Simulation summary

Crystal & System & Method & Remark & Result \\
\hline
SiH$_{3}$Br* dissociation to SiH$_{2}$Br* + H* at the (110) surface of tungsten & - & RPBE//rev-vdW-DF2 & it probably has a faster way to split & activation barrier relative to the adsorbed reactant 0.02 eV; apparent activation energy relative to the gas-phase reactant -2.07 eV \\
Ir2Si-terminated MnP-type IrSi(101) / 7 atomic planes of N-terminated rock-salt TiN(111) / Ir2Si-terminated MnP-type IrSi(101) junction & stacking sequence from the bottom, 4:14:4 surface-cell match, coherency strain at most 1.5%, relative azimuthal rotation of close-packed rows between neighbours 9° then 9°, untwinned leads of identical orientation & LAK + Landauer transport & the same calculation in r2SCAN missed its lab check on sharp joins of pure metals; an idealized interface; may not be converged & area-normalized resistance 12.0 fΩ m²; mean electron reflectivity 73.9 %; Landauer conductance per unit area 0.06147 ×10¹⁵ S/m² \\
gaseous CF3NF2 & name: pentafluoromethylamine & PBE0-D3(BJ)//ωB97X-D3(BJ) & not checked against measurements & adiabatic electron affinity (AEA) with a strongly stretched anion geometry 1.70 eV; anion VDE (highly stretched anion) 4.39 eV \\
V_O in TiN(001)/a-SiO$_{2}$/TiN(001) with 1.7 additional O/nm² & in a-SiO$_{2}$, 3.9 Å from the outermost atomic plane of the electrode at interface 1, coordinated by 2 Si, 8.6×10¹³ cm⁻² & hybrid DFT (HSE06) & one site in one model; only its sign was checked against measurements & change in the barrier to electrons at the gate electrode (positive when the effective work function goes up) -0.04 eV \\